Relaxed structures from a DFT study of these cases:
- an S vacancy with added 2 F near the interface of amorphous Al2O3 on monolayer MoS2
- an S vacancy near the interface of amorphous Al2O3 on monolayer MoS2

They can include metastable forms and reference structures, such as a clean host or a free molecule. Learned potentials proposed many of the starting structures, and made any amorphous part.

A periodic cell (Al60F2H8Mo16O94S31, charge -1, net moment 1 μB), relaxed in r2SCAN+rVV10:
211
Lattice="12.6898 0 0 0 10.9897 0 0 0 19.6064" pbc="T T T"
S 9.908 1.845 1.543
S 3.578 1.858 1.5
S 6.757 1.86 1.515
S 1.951 4.598 1.535
S 5.172 4.604 1.515
S 8.328 4.595 1.546
S 11.495 4.594 1.546
S 0.407 7.309 1.525
S 3.574 7.341 1.508
S 6.727 7.305 1.542
S 1.962 10.109 1.472
S 5.199 10.116 1.453
S 8.327 10.071 1.536
S 0.345 1.866 1.584
S 9.9 7.333 1.554
S 11.466 10.07 1.554
Mo 3.583 9.236 2.942
Mo 1.977 0.937 3.048
Mo 5.166 0.929 3.05
Mo 8.316 0.922 3.085
Mo 11.486 0.914 3.107
Mo 0.386 3.687 3.125
Mo 3.57 3.687 3.065
Mo 6.738 3.673 3.096
Mo 9.911 3.682 3.106
Mo 2.005 6.408 3.072
Mo 5.129 6.401 3.08
Mo 8.313 6.414 3.112
Mo 11.508 6.423 3.097
Mo 0.402 9.155 3.07
Mo 6.723 9.16 3.078
Mo 9.902 9.163 3.113
F 3.565 7.054 4.369
S 3.574 1.835 4.6
S 6.725 1.829 4.644
S 9.901 1.84 4.642
S 2.001 4.604 4.65
S 5.14 4.589 4.644
S 0.446 7.336 4.635
S 2.023 10.059 4.559
S 5.107 10.058 4.597
S 0.406 1.827 4.656
S 8.318 4.582 4.67
S 11.493 4.615 4.659
S 6.684 7.341 4.651
S 9.915 7.332 4.662
S 8.3 10.078 4.654
S 11.514 10.064 4.657
F 3.334 8.737 6.638
H 8.236 7.043 6.776
H 2.769 10.894 6.785
H 8.928 1.443 6.964
O 11.431 3.296 7.229
H 3.306 2.162 7.408
O 2.325 2.424 7.472
O 2.318 10.766 7.625
O 4.857 1.972 7.75
O 11.555 6.335 7.678
O 8.474 6.841 7.692
O 0.569 8.617 7.679
O 10.497 9.015 7.684
O 12.382 0.493 7.836
O 9.45 1.377 7.765
O 6.682 4.49 7.941
Al 11.193 1.813 8.011
O 0.989 5.082 8.029
Al 2.304 8.963 8.004
O 5.45 9.94 8.009
Al 11.945 4.647 8.129
O 3.868 4.673 8.081
Al 10.199 7.399 8.166
Al 11.969 9.731 8.192
Al 0.664 6.872 8.264
Al 1.368 1.147 8.387
Al 5.301 3.55 8.386
O 2.501 7.183 8.365
Al 2.214 3.91 8.49
O 5.621 7.049 8.523
Al 5.545 0.574 8.557
Al 7.113 5.993 8.592
Al 3.96 6.318 8.712
O 7.047 1.215 9.186
Al 5.744 8.717 9.164
O 0.624 2.623 9.313
Al 8.796 1.46 9.468
O 10.762 1.868 9.761
O 2.299 0.875 9.907
O 11.564 4.582 9.871
O 10.075 7.071 9.869
O 0.115 7.151 9.949
O 2.108 9.322 9.873
O 12.074 9.864 9.994
O 5.379 3.401 10.195
O 2.777 3.681 10.163
O 9.411 10.939 10.186
O 4.971 0.351 10.302
O 7.581 6.139 10.299
O 6.981 9.185 10.322
O 3.852 6.136 10.502
O 4.531 8.735 10.531
Al 3.309 10.543 10.5
O 8.193 2.641 10.674
Al 11.909 2.968 10.703
Al 11.475 6.179 10.703
Al 11.15 0.185 10.807
Al 6.395 1.966 10.828
Al 1.836 2.338 10.767
Al 0.568 8.679 10.784
Al 4.09 4.436 11.122
Al 8.291 10.03 11.124
Al 8.944 7.099 11.303
O 12.519 1.171 11.43
Al 3.45 7.599 11.466
Al 5.689 10.002 11.569
Al 6.854 5.596 11.789
O 7.124 0.214 11.912
O 0.641 3.28 11.864
O 9.264 8.767 11.851
O 1.769 7.872 11.991
Al 8.931 3.164 12.135
O 10.679 3.396 12.105
O 10.194 6.072 12.056
O 3.84 10.266 12.23
O 5.346 4.962 12.341
O 12.553 5.686 12.256
O 12.098 8.429 12.317
O 2.612 1.728 12.352
O 10.605 10.808 12.532
O 5.953 2.289 12.584
O 2.91 4.442 12.645
O 7.744 4.331 12.702
O 7.744 6.808 12.73
Al 0.707 1.646 12.933
O 6.195 9.101 13.042
Al 1.045 4.492 13.116
Al 10.987 4.88 13.101
Al 0.48 7.175 13.095
Al 10.614 9.107 13.073
O 8.833 1.82 13.237
O 4.045 7.232 13.17
Al 3.091 0.049 13.585
Al 7.112 1.262 13.594
O 1.329 0.081 13.712
Al 10.335 1.072 13.71
Al 3.176 2.806 13.709
Al 6.103 3.814 13.707
Al 3.455 5.7 13.925
Al 4.87 8.561 14.02
O 11.989 1.606 14.132
Al 8.138 5.723 14.085
O 1.6 5.981 14.092
O 1.463 2.962 14.242
O 9.659 4.772 14.318
O 12.204 4.406 14.361
O 4.371 3.922 14.505
O 9.463 8.655 14.474
O 3.752 1.339 14.627
O 12.074 7.169 14.659
Al 7.506 9.153 14.718
O 3.624 9.659 14.746
O 6.883 2.615 14.827
O 6.589 5.257 14.799
O 6.97 10.911 14.761
O 11.692 9.777 14.877
Al 0.245 0.001 15.072
O 9.787 0.463 15.229
Al 12.601 2.88 15.432
O 5.99 8.307 15.367
Al 0.017 5.681 15.704
O 3.696 5.97 15.714
O 8.481 6.579 15.699
Al 10.132 7.166 15.75
Al 12.54 8.415 15.959
Al 10.026 9.83 16.031
Al 9.904 4.372 16.06
O 1.147 9.661 16.118
O 0.509 1.32 16.263
O 10.809 2.855 16.282
Al 4.398 4.417 16.268
Al 2.89 9.622 16.335
Al 4.096 1.47 16.359
O 10.988 5.711 16.43
O 8.238 9.634 16.412
Al 7.072 0.045 16.61
Al 7.014 2.779 16.591
O 0.652 4.175 16.552
Al 7.093 5.535 16.566
O 0.961 7.036 16.609
Al 9.856 1.423 16.697
O 3.355 3.039 16.779
O 8.33 4.156 16.8
O 10.907 8.386 16.763
O 5.741 1.341 16.868
O 5.899 4.125 17.045
Al 2.667 6.691 17.002
O 8.16 1.459 17.141
Al 5.549 8.129 17.061
O 3.024 0.236 17.158
O 3.636 8.232 17.172
O 10.558 0.014 17.501
Al 2.006 3.86 17.605
O 6.297 6.713 17.587
O 5.939 9.818 17.618
Al 1.395 0.826 17.67
H 11.359 10.872 18.047
O 2.776 5.326 18.063
H 5.369 10.267 18.253
O 1.582 2.399 18.563
O 0.329 10.861 18.625
H 0.594 10.117 19.166
H 1.008 2.41 19.354

A periodic cell (Al60F2H8Mo16O94S31, charge -1, net moment 1 μB), relaxed in r2SCAN+rVV10:
211
Lattice="12.6898 0 0 0 10.9897 0 0 0 19.6064" pbc="T T T"
S 0.291 7.349 1.434
S 3.534 1.834 1.53
S 6.687 1.847 1.534
S 9.855 1.831 1.537
S 1.907 4.523 1.466
S 5.121 4.607 1.523
S 8.267 4.581 1.532
S 11.439 4.569 1.513
S 3.513 7.32 1.499
S 6.681 7.316 1.52
S 9.831 7.338 1.514
S 1.986 10.069 1.536
S 5.089 10.079 1.521
S 8.266 10.078 1.527
S 11.42 10.075 1.54
S 0.316 1.819 1.59
Mo 1.864 6.38 2.923
Mo 11.44 6.423 3.041
Mo 1.943 0.912 3.086
Mo 5.109 0.918 3.089
Mo 8.265 0.919 3.087
Mo 11.434 0.903 3.106
Mo 0.341 3.668 3.091
Mo 3.522 3.685 3.069
Mo 6.682 3.68 3.1
Mo 9.859 3.674 3.086
Mo 5.1 6.433 3.07
Mo 8.27 6.414 3.086
Mo 3.546 9.138 3.078
Mo 0.353 9.154 3.054
Mo 6.677 9.159 3.079
Mo 9.85 9.157 3.092
F 3.751 7.443 4.356
S 3.525 1.846 4.629
S 9.853 1.842 4.639
S 5.076 4.62 4.642
S 11.45 4.616 4.619
S 1.949 4.652 4.601
S 0.398 7.31 4.577
S 6.672 7.332 4.641
S 9.875 7.323 4.634
S 1.942 10.038 4.603
S 5.093 10.068 4.643
S 11.461 10.051 4.644
S 0.353 1.832 4.656
S 6.684 1.84 4.654
S 8.277 4.587 4.655
S 8.26 10.072 4.65
F 3.368 8.757 6.698
H 8.245 7.033 6.805
H 2.836 10.911 6.853
H 8.937 1.467 6.994
O 11.434 3.297 7.253
H 3.308 2.167 7.437
O 2.326 2.426 7.5
O 2.314 10.767 7.648
O 11.556 6.332 7.708
O 8.478 6.84 7.724
O 0.566 8.615 7.699
O 10.496 9.012 7.717
O 9.457 1.378 7.794
O 4.863 1.979 7.779
O 12.384 0.49 7.865
Al 11.2 1.816 8.041
O 6.688 4.495 7.969
Al 2.297 8.963 8.032
O 5.5 9.96 8.011
O 3.875 4.678 8.102
O 0.99 5.08 8.059
Al 11.947 4.645 8.158
Al 10.202 7.396 8.2
Al 11.967 9.729 8.221
Al 0.662 6.87 8.289
Al 1.368 1.149 8.416
Al 5.308 3.557 8.415
O 2.499 7.181 8.388
Al 2.222 3.915 8.511
O 5.627 7.058 8.54
Al 5.564 0.586 8.583
Al 7.115 5.998 8.625
Al 3.966 6.325 8.731
O 7.056 1.237 9.22
Al 5.754 8.73 9.169
O 0.622 2.618 9.345
Al 8.808 1.469 9.502
O 10.765 1.869 9.791
O 2.301 0.874 9.935
O 11.567 4.58 9.902
O 10.073 7.062 9.902
O 2.098 9.323 9.892
O 0.113 7.15 9.975
O 12.07 9.861 10.024
O 5.394 3.417 10.228
O 2.788 3.674 10.18
O 9.412 10.943 10.221
O 4.973 0.35 10.316
O 7.571 6.141 10.337
O 6.979 9.192 10.347
O 3.863 6.134 10.52
O 4.522 8.747 10.519
Al 3.313 10.537 10.51
O 8.207 2.649 10.712
Al 11.915 2.966 10.735
Al 11.479 6.176 10.736
Al 11.151 0.183 10.839
Al 1.845 2.338 10.796
Al 0.566 8.677 10.811
Al 6.411 1.982 10.863
Al 4.094 4.434 11.146
Al 8.289 10.032 11.152
Al 8.944 7.092 11.336
O 12.515 1.169 11.467
Al 3.456 7.608 11.47
Al 5.689 10.011 11.586
Al 6.845 5.598 11.832
O 7.124 0.227 11.934
O 0.649 3.277 11.895
O 9.26 8.765 11.879
O 1.777 7.874 12.006
O 10.688 3.396 12.142
O 10.202 6.075 12.094
Al 8.938 3.172 12.176
O 3.842 10.258 12.239
O 12.563 5.681 12.289
O 12.106 8.419 12.35
O 2.61 1.717 12.384
O 5.332 4.971 12.396
O 5.951 2.298 12.618
O 10.609 10.799 12.567
O 7.742 4.333 12.733
O 2.926 4.414 12.657
O 7.747 6.809 12.767
Al 0.716 1.643 12.963
Al 1.067 4.489 13.145
Al 11.001 4.88 13.135
Al 0.51 7.166 13.123
O 6.201 9.112 13.059
Al 10.616 9.093 13.092
O 4.069 7.24 13.151
O 8.837 1.821 13.272
Al 3.095 0.043 13.593
Al 7.113 1.266 13.624
O 1.334 0.073 13.747
Al 10.34 1.069 13.739
Al 3.187 2.801 13.748
Al 6.086 3.816 13.767
Al 3.528 5.68 13.912
Al 4.882 8.547 14.034
Al 8.145 5.717 14.114
O 1.647 5.969 14.103
O 11.996 1.601 14.166
O 1.469 2.954 14.277
O 9.666 4.764 14.348
O 12.219 4.408 14.399
O 9.483 8.638 14.507
O 3.781 1.319 14.631
O 4.347 3.936 14.572
O 12.125 7.166 14.692
Al 7.518 9.153 14.741
O 6.6 5.255 14.824
O 3.625 9.641 14.754
O 6.992 10.909 14.788
O 6.878 2.608 14.863
O 11.703 9.773 14.922
Al 0.248 0.003 15.104
O 9.801 0.463 15.263
O 6.006 8.31 15.385
Al 12.601 2.875 15.463
Al 0.017 5.674 15.741
O 3.791 6.061 15.663
O 8.479 6.568 15.737
Al 10.116 7.172 15.803
Al 12.554 8.406 15.985
Al 9.894 4.375 16.093
Al 10.05 9.832 16.059
O 1.154 9.657 16.172
O 0.516 1.314 16.3
O 10.81 2.861 16.313
Al 2.905 9.615 16.347
Al 4.12 1.446 16.361
Al 4.31 4.47 16.401
O 8.261 9.629 16.438
O 10.987 5.715 16.457
Al 7.092 0.04 16.64
Al 6.997 2.776 16.626
O 0.645 4.169 16.602
Al 7.071 5.521 16.589
Al 9.86 1.428 16.728
O 0.99 7.014 16.653
O 3.339 2.968 16.783
O 8.318 4.151 16.833
O 10.924 8.383 16.801
O 5.754 1.323 16.9
Al 2.719 6.701 16.934
O 5.87 4.121 17.064
Al 5.564 8.127 17.078
O 3.049 0.215 17.171
O 8.166 1.46 17.173
O 3.652 8.239 17.199
O 10.578 0.023 17.534
Al 2.011 3.793 17.605
O 6.293 6.707 17.616
O 5.963 9.809 17.649
Al 1.417 0.787 17.69
O 2.972 5.225 17.859
H 11.366 10.89 18.094
H 5.362 10.271 18.244
O 1.581 2.362 18.591
O 0.394 10.836 18.714
H 0.574 9.928 18.961
H 1.008 2.372 19.384

A periodic cell (Al60F2H8Mo16O94S31, charge -1, net moment 1 μB), relaxed in r2SCAN+rVV10:
211
Lattice="12.6898 0 0 0 10.9897 0 0 0 19.6064" pbc="T T T"
S 9.758 7.329 1.444
S 3.412 1.848 1.547
S 6.593 1.846 1.481
S 9.775 1.813 1.471
S 4.982 4.561 1.525
S 8.155 4.56 1.462
S 11.363 4.552 1.477
S 6.561 7.328 1.497
S 11.366 10.042 1.512
S 5.025 10.099 1.495
S 8.194 10.077 1.456
S 0.245 1.808 1.574
S 1.815 4.612 1.645
S 0.308 7.274 1.586
S 1.887 10.034 1.572
S 3.358 7.261 1.738
Mo 8.188 0.909 3.025
Mo 9.753 3.655 3.02
Mo 8.188 6.402 3.001
Mo 11.299 6.397 3.026
Mo 6.631 9.2 3.038
Mo 9.759 9.153 3.033
Mo 1.839 0.885 3.101
Mo 5.033 0.938 3.06
Mo 11.336 0.884 3.063
Mo 0.208 3.623 3.114
Mo 3.418 3.645 3.141
Mo 6.58 3.657 3.061
Mo 5.068 6.329 3.103
Mo 0.232 9.129 3.102
Mo 3.514 9.219 3.105
Mo 1.732 6.352 3.335
F 4.117 7.715 4.368
S 0.218 1.776 4.649
S 3.443 1.786 4.642
S 6.627 1.837 4.61
S 9.749 1.835 4.584
S 8.183 4.583 4.58
S 11.287 4.583 4.596
S 6.679 7.319 4.59
S 9.729 7.321 4.574
S 1.853 10.005 4.624
S 8.201 10.084 4.601
S 11.319 10.061 4.625
S 5.095 10.152 4.63
S 1.756 4.413 4.71
S 5.013 4.555 4.69
S 0.031 7.33 4.658
F 2.376 6.798 5.231
H 2.049 10.623 6.588
H 8.399 6.946 6.764
H 9.093 1.804 7.003
H 3.25 2.289 7.316
O 11.455 3.472 7.319
O 2.284 2.601 7.382
O 2.342 10.876 7.482
O 11.704 6.543 7.697
O 8.574 6.858 7.715
O 10.603 9.111 7.667
O 12.4 0.605 7.836
O 9.502 1.579 7.846
O 4.768 2.003 7.791
O 0.811 8.864 7.869
O 6.706 4.518 8.027
Al 11.285 1.987 8.145
O 3.919 4.754 8.115
Al 12.062 4.854 8.115
O 1.128 5.306 8.081
Al 1.386 1.275 8.246
Al 10.286 7.514 8.187
Al 12.054 9.836 8.221
Al 0.841 7.108 8.289
Al 5.309 3.569 8.404
O 2.785 7.542 8.354
O 4.611 9.855 8.445
Al 2.268 4.035 8.472
Al 2.575 9.341 8.472
Al 7.184 6.04 8.608
O 5.679 7.101 8.593
Al 5.218 0.573 8.693
Al 4.021 6.383 8.764
O 6.889 1.035 9.129
O 0.538 2.721 9.239
Al 8.612 1.368 9.395
Al 5.589 8.692 9.381
O 2.411 1.077 9.684
O 10.892 1.898 9.909
O 11.623 4.79 9.853
O 10.162 7.191 9.898
O 0.296 7.278 10.003
O 12.075 9.872 10.011
O 5.316 3.357 10.206
O 2.687 3.738 10.163
O 2.219 9.624 10.247
O 9.416 10.987 10.171
O 7.661 6.159 10.315
O 6.954 9.307 10.258
O 4.92 0.511 10.511
O 3.777 6.127 10.531
O 8.08 2.535 10.638
Al 1.68 2.367 10.66
Al 11.848 3.221 10.658
Al 11.589 6.363 10.744
Al 11.255 0.254 10.808
Al 6.263 1.889 10.864
O 4.713 8.536 10.905
Al 0.635 8.815 10.905
Al 3.187 0.112 10.959
Al 4.058 4.419 11.117
Al 8.295 10.064 11.105
Al 8.997 7.115 11.319
O 0.171 0.915 11.395
Al 3.484 7.52 11.641
O 0.556 3.224 11.845
Al 6.898 5.577 11.787
Al 5.691 9.916 11.76
O 9.236 8.799 11.86
O 7.119 0.143 12.01
O 10.625 3.488 12.026
Al 8.904 3.092 12.062
O 10.297 6.187 12.098
O 1.824 7.896 12.141
O 2.666 1.644 12.151
O 5.379 4.934 12.303
O 12.629 5.678 12.256
O 12.118 8.402 12.33
O 3.971 10.321 12.436
O 10.684 10.81 12.506
O 5.928 2.249 12.634
O 2.934 4.357 12.649
O 7.77 4.283 12.682
O 7.8 6.765 12.742
Al 0.798 1.523 12.914
Al 10.62 9.097 13.049
Al 1.063 4.411 13.101
Al 11.008 4.901 13.089
Al 0.521 7.146 13.14
O 8.877 1.781 13.21
O 6.271 8.991 13.2
O 4.073 7.104 13.328
Al 7.142 1.218 13.631
Al 3.263 2.681 13.63
Al 10.375 1.031 13.718
Al 6.142 3.788 13.702
O 1.466 0.01 13.781
Al 3.204 10.796 13.885
Al 3.449 5.569 14.028
O 12.055 1.531 14.091
O 1.534 2.833 14.147
Al 8.175 5.698 14.105
O 1.617 5.855 14.154
Al 4.974 8.367 14.183
O 12.242 4.322 14.314
O 9.701 4.765 14.312
O 4.392 3.858 14.505
O 9.519 8.624 14.479
O 3.796 1.266 14.672
O 12.152 7.126 14.675
O 6.936 2.588 14.832
O 6.622 5.225 14.806
Al 7.552 9.114 14.771
O 7.007 10.876 14.816
O 3.73 9.474 14.948
O 11.757 9.73 14.909
Al 0.325 10.911 15.102
O 9.827 0.412 15.224
Al 12.652 2.803 15.394
O 6.09 8.218 15.517
Al 0.117 5.616 15.674
O 8.53 6.54 15.719
O 3.708 5.854 15.819
Al 10.191 7.104 15.766
Al 9.972 4.319 16.041
Al 12.602 8.348 16.006
Al 10.093 9.777 16.037
O 1.222 9.582 16.148
O 10.865 2.791 16.24
O 0.568 1.261 16.259
Al 4.464 4.312 16.282
Al 4.141 1.406 16.425
O 11.069 5.645 16.405
O 8.308 9.595 16.442
O 0.736 4.089 16.49
Al 2.941 9.503 16.526
Al 7.082 2.724 16.6
Al 7.156 5.48 16.594
O 1.025 6.969 16.636
Al 9.912 1.369 16.699
Al 7.127 10.98 16.664
O 3.406 2.976 16.832
O 8.399 4.102 16.784
O 10.957 8.324 16.776
O 5.797 1.288 16.892
O 5.967 4.061 17.052
Al 2.703 6.595 17.126
O 3.06 0.177 17.217
O 8.221 1.412 17.157
Al 5.637 8.05 17.211
O 3.703 8.117 17.335
O 10.632 10.955 17.484
Al 2.026 3.794 17.637
Al 1.415 0.777 17.7
O 6.387 6.616 17.676
O 6.009 9.759 17.712
H 11.407 10.801 18.064
O 2.721 5.25 18.196
H 5.544 10.173 18.45
O 1.564 2.346 18.58
O 0.369 10.741 18.591
H 0.638 10.211 19.346
H 1.015 2.359 19.392

A periodic cell (Al60F2H8Mo16O94S31, charge -1, net moment 1 μB), relaxed in r2SCAN+rVV10:
211
Lattice="12.6898 0 0 0 10.9897 0 0 0 19.6064" pbc="T T T"
S 6.647 1.732 1.544
S 9.817 1.737 1.506
S 8.227 4.481 1.518
S 11.428 4.475 1.493
S 0.29 7.235 1.478
S 9.793 7.252 1.485
S 8.201 9.967 1.535
S 11.363 10.001 1.494
S 0.296 1.776 1.572
S 3.517 1.777 1.574
S 1.913 4.514 1.58
S 1.926 9.97 1.561
S 5.086 9.992 1.562
S 5.081 4.551 1.665
S 6.591 7.202 1.655
S 3.573 7.2 1.765
Mo 11.384 6.326 3.025
Mo 0.228 9.06 3.045
Mo 5.092 0.811 3.131
Mo 8.246 0.815 3.08
Mo 11.401 0.827 3.072
Mo 1.89 0.859 3.082
Mo 6.688 3.532 3.121
Mo 0.316 3.602 3.114
Mo 9.837 3.577 3.057
Mo 1.78 6.348 3.105
Mo 8.28 6.314 3.085
Mo 3.545 9.139 3.14
Mo 9.816 9.084 3.069
Mo 3.493 3.582 3.171
Mo 6.667 9.076 3.158
Mo 5.161 6.267 3.387
F 2.769 7.611 4.386
S 0.295 1.758 4.645
S 9.834 1.756 4.616
S 8.29 4.474 4.647
S 11.396 4.527 4.603
S 0.186 7.25 4.617
S 9.857 7.247 4.613
S 1.836 10.019 4.577
S 11.395 9.995 4.629
S 3.476 1.711 4.664
S 6.695 1.704 4.675
S 5.151 4.315 4.741
S 1.889 4.549 4.691
S 6.857 7.257 4.718
S 5.092 9.975 4.741
S 8.279 10.001 4.669
F 4.485 6.674 5.272
H 2.032 10.635 6.565
H 8.351 7.012 6.779
H 9.079 1.835 7.011
H 3.233 2.31 7.303
O 11.425 3.494 7.323
O 2.267 2.62 7.367
O 2.322 10.889 7.46
O 11.688 6.567 7.696
O 8.555 6.886 7.719
O 10.58 9.134 7.665
O 12.381 0.624 7.83
O 4.753 2.02 7.779
O 9.487 1.601 7.851
O 0.788 8.881 7.864
O 6.691 4.536 8.023
Al 11.272 2.007 8.149
O 3.899 4.766 8.103
Al 12.042 4.876 8.11
O 1.11 5.327 8.067
Al 1.371 1.291 8.228
Al 10.266 7.536 8.185
Al 12.034 9.856 8.215
Al 0.814 7.129 8.295
O 2.764 7.558 8.321
Al 5.291 3.587 8.394
O 4.589 9.873 8.441
Al 2.248 4.052 8.462
Al 2.559 9.359 8.459
Al 7.166 6.06 8.604
O 5.666 7.122 8.589
Al 5.2 0.591 8.684
Al 4.008 6.403 8.73
O 6.871 1.054 9.121
O 0.52 2.739 9.225
Al 8.591 1.385 9.392
Al 5.573 8.711 9.374
O 2.393 1.091 9.669
O 11.61 4.814 9.849
O 10.882 1.916 9.913
O 10.148 7.211 9.896
O 0.282 7.297 10.005
O 12.058 9.889 10.006
O 9.4 0.018 10.168
O 5.295 3.375 10.195
O 2.665 3.753 10.153
O 2.206 9.637 10.235
O 7.647 6.178 10.311
O 6.938 9.328 10.251
O 4.902 0.533 10.501
O 3.756 6.149 10.506
Al 1.659 2.379 10.649
O 8.061 2.555 10.633
Al 11.829 3.247 10.655
Al 11.573 6.385 10.744
Al 11.243 0.273 10.805
Al 3.171 0.13 10.947
Al 6.242 1.911 10.856
O 4.7 8.555 10.898
Al 0.621 8.837 10.902
Al 4.038 4.442 11.1
Al 8.278 10.083 11.099
Al 8.981 7.135 11.315
O 0.167 0.924 11.388
Al 3.469 7.537 11.627
O 0.538 3.239 11.837
Al 6.881 5.598 11.78
Al 5.675 9.934 11.753
O 9.22 8.82 11.855
O 7.102 0.162 12.004
O 10.607 3.513 12.021
O 2.651 1.662 12.139
Al 8.887 3.112 12.056
O 10.282 6.21 12.098
O 1.81 7.916 12.135
O 5.361 4.955 12.289
O 12.614 5.696 12.251
O 12.104 8.42 12.325
O 3.955 10.341 12.425
O 10.673 10.829 12.502
O 5.912 2.27 12.626
O 2.918 4.377 12.636
O 7.753 4.304 12.676
O 7.784 6.785 12.737
Al 0.787 1.539 12.908
Al 10.605 9.116 13.043
Al 1.049 4.427 13.094
Al 10.993 4.921 13.087
Al 0.508 7.164 13.135
O 8.863 1.799 13.203
O 6.256 9.01 13.193
O 4.059 7.122 13.313
Al 7.127 1.237 13.622
Al 3.251 2.699 13.617
Al 10.361 1.05 13.714
Al 6.127 3.808 13.693
O 1.454 0.029 13.776
Al 3.191 10.813 13.876
Al 3.436 5.587 14.014
O 12.042 1.55 14.085
O 1.522 2.851 14.138
Al 8.16 5.717 14.099
O 1.604 5.872 14.146
Al 4.96 8.382 14.173
O 12.228 4.34 14.31
O 9.686 4.783 14.307
O 4.377 3.879 14.492
O 9.506 8.642 14.473
O 3.786 1.285 14.659
O 12.139 7.143 14.67
O 6.921 2.608 14.824
O 6.606 5.245 14.8
Al 7.538 9.133 14.764
O 6.994 10.896 14.809
O 3.716 9.49 14.938
O 11.744 9.748 14.905
Al 0.312 10.929 15.098
O 9.815 0.431 15.22
Al 12.64 2.82 15.389
O 6.076 8.236 15.509
Al 0.104 5.633 15.669
O 8.516 6.559 15.713
O 3.699 5.878 15.804
Al 10.178 7.122 15.76
Al 9.958 4.337 16.037
Al 12.589 8.365 16.001
Al 10.081 9.795 16.031
O 1.21 9.599 16.142
O 10.852 2.809 16.235
O 0.555 1.278 16.255
Al 4.451 4.334 16.27
Al 4.129 1.425 16.412
O 11.056 5.663 16.4
O 8.295 9.615 16.435
O 0.724 4.105 16.486
Al 2.929 9.521 16.516
Al 7.068 2.744 16.591
Al 7.143 5.501 16.589
O 1.013 6.986 16.628
Al 7.115 0.011 16.656
Al 9.901 1.387 16.694
O 3.395 2.996 16.816
O 8.384 4.122 16.778
O 10.944 8.341 16.771
O 5.785 1.309 16.884
O 5.952 4.082 17.044
O 8.209 1.432 17.15
Al 2.693 6.615 17.111
O 3.051 0.195 17.203
Al 5.623 8.07 17.203
O 3.691 8.136 17.326
O 10.624 10.973 17.477
Al 2.018 3.811 17.63
Al 1.406 0.792 17.695
O 6.378 6.639 17.674
O 5.997 9.779 17.705
H 11.392 10.816 18.064
O 2.718 5.269 18.178
H 5.534 10.192 18.444
O 1.574 2.358 18.574
O 0.372 10.752 18.593
H 1.044 2.369 19.399
H 0.65 10.254 19.368
